| crystal | symmetry | method | remark | result | experimental value |
|---|---|---|---|---|---|
| Li2InAsS4 | Imma | r²SCAN | - | energy above hull (E_hull) 77 meV/atom; cohesion energy 3.37 eV per atom; density 3.77 g cm⁻³ | - |
| Rh3 Te8 | R-3 | r2SCAN+rVV10 | - | C11 134 GPa; C12 41.1 GPa; C13 42.3 GPa; C33 128 GPa; C44 59.6 GPa; C14 11.0 GPa | - |
| Ga1 O5 Sb1 Sr1 | C2/c | r²SCAN | - | calculated lowest direct energy gap with spin–orbit effects 3.06 eV | - |
| As2 Pd2 Sr1 | P4/nmm | r²SCAN | - | interband imaginary permittivity ε″ at 3 eV 4.0; interband imaginary permittivity ε″ at 5 eV 6.5 | - |
| Al5 Fe1 Mn4 | P4/mmm | r²SCAN | - | modulus of rigidity 73.3 GPa; E-modulus 178 GPa; Poisson's ratio ν 0.22; density 4.99 g cm⁻³; bulk modulus under hydrostatic loading 102 GPa; A^U 1.7 | - |
| Ni2 S1 | C2/c | r²SCAN | - | unscreened free-electron (Drude) plasma energy 3.90 eV; smallest eigenvalue of the unscreened plasma frequency tensor 3.40 eV; lowest volume plasmon energy Ep 4.53 eV; width of the transparent region above the plasmon frequency 0.00 eV; absorptance averaged over the solar spectrum in the opaque limit 43 %; visible light transmission (VLT) through a 10 nm film 25 % | - |
| Ca3Au4 | R-3 | r²SCAN | - | mean net atomic charge of Ca from Bader analysis 1.42 e; mean net atomic charge of Au from Bader analysis -1.07 e | - |
| Ag3 Ga2 Zn7 | P2/m | r²SCAN | - | silver 4d occupation number per atom 9.8; occupied Ag 4d band center relative to the Fermi level -5.37 eV; zinc 3d occupation number per atom 10; occupied Zn 3d band center relative to the Fermi level -7.94 eV; gallium 4s occupation number per atom 1.5; occupied Ga 4s band center relative to the Fermi level -6.42 eV | - |
| Ag1 Cl6 Cs1 Np1 | Imma | r2SCAN+U | - | Np-projected spin moment magnitude from a calculation with spin-orbit coupling 2.72 μ_B; spin contribution to the total magnetic moment with SOC 2.88 μB per formula unit | - |
| Ba2 Bi3 Pt4 Sn1 | P-4m2 | r2SCAN+rVV10 | - | DOS at the Fermi level 0.55 per eV per atom | - |
| Ca2 Mg3 Ni2 | C2/m | r²SCAN | - | plasma frequency ωp 4.36 eV; Fermi-surface rms average of vF 5.24 ×10⁵ m/s; resistivity–mean free path product (ρλ) 14.4 ×10⁻¹⁶ Ω m²; lowest plasma frequency ωp 4.06 eV; largest principal plasma frequency 4.52 eV; product of resistivity and electron mean free path along the most favourable axis 13.4 ×10⁻¹⁶ Ω m² | - |
| As3 Hf1 La2 Rh4 | P-4m2 | r²SCAN | - | plasma frequency ωp 1.84 eV; Fermi-surface rms average of vF 2.07 ×10⁵ m/s; resistivity–mean free path product (ρλ) 33.8 ×10⁻¹⁶ Ω m²; lowest plasma frequency ωp 1.65 eV; largest principal plasma frequency 1.93 eV; product of resistivity and electron mean free path along the most favourable axis 30.0 ×10⁻¹⁶ Ω m² | - |
| RbK3Mg2Sn2 | Pm | r²SCAN | - | m*h (5° off [10−1]) 0.65 m_e; b-axis hole effective mass 1.2 m_e; m*h (6° off [101]) 3.9 m_e | - |
| Cu2 Hf2 Sn1 | Cmmm | r²SCAN | - | modulus of rigidity 54.4 GPa; E-modulus 143 GPa; Poisson's ratio ν 0.31; density 11.4 g cm⁻³; bulk modulus under hydrostatic loading 125 GPa; A^U 0.99 | - |
| Ca2 Ga1 N1 Sr1 | P4/mmm | r2SCAN+rVV10 | - | Sr 4d PDOS at EF (states/eV/Sr atom) 0.38; Ca 3d PDOS at EF (states/eV/Ca atom) 0.22; Ga 4s PDOS at EF (states/eV/Ga atom) 0.016; Ga 4p PDOS at EF (states/eV/Ga atom) 1.08; N 2p PDOS at EF (states/eV/N atom) 0.14 | - |
| Cu4 F6 O1 | P1 | HSE | - | maximum magnitude of the atomic-sphere moment μ(Cu) 0.80 μ_B; maximum magnitude of the atomic-sphere moment μ(O) 0.13 μ_B | - |
| Au2 Ca5 Zn1 | I4/mcm | r²SCAN | - | calculated SOC-corrected band gap 0.00 eV | - |
| Co2 La2 P4 Pd1 | P-4m2 | r²SCAN | - | avg. Bader vol. (La) 19.6 Å³; avg. Bader vol. (Co) 12.0 Å³; avg. Bader vol. (Pd) 18.5 Å³; avg. Bader vol. (P) 18.8 Å³ | - |
| gray As | R-3m | r2SCAN+rVV10 | - | Pugh's ductility index (B/G) 1.51; longitudinal wave speed cL 3.79 km s⁻¹; vt 2.25 km s⁻¹; Debye velocity 2.49 km s⁻¹; characteristic Debye temperature Θ 265 K; minimum phonon thermal conductivity 0.59 W/m-K | Debye temperature = 275 K (calorimetric, fit at T near theta/2) |
| Ba1 Be2 F8 Hg1 | C2/m | r²SCAN | - | avg. Bader vol. (Ba) 24.7 Å³; avg. Bader vol. (Hg) 18.3 Å³; avg. Bader vol. (Be) 1.3 Å³; avg. Bader vol. (F) 15.3 Å³ | - |
| Li3 O6 Sc2 V1 | P-1 | r2SCAN+U | - | mean atomic volume 10 Å^3/atom | - |
| YAg2Zn9 | R-3m | r²SCAN | - | plasma frequency ωp 3.78 eV; Fermi-surface rms average of vF 6.54 ×10⁵ m/s; resistivity–mean free path product (ρλ) 23.6 ×10⁻¹⁶ Ω m²; lowest plasma frequency ωp 3.52 eV; largest principal plasma frequency 3.90 eV; product of resistivity and electron mean free path along the most favourable axis 21.9 ×10⁻¹⁶ Ω m² | - |
| Pd3 Pr1 S4 | Pm-3n | HSE | 4f levels left out | calculated energy gap 0.0 eV | - |
| Y2RuIn | P4/mmm | r²SCAN | - | absorption cross section per particle volume (C_abs/V) for a small sphere immersed in water, 400 to 700 nm 15 μm²/μm³; absorption cross section per particle volume (C_abs/V) for a small sphere immersed in water, 700 to 1350 nm 5.7 μm²/μm³ | - |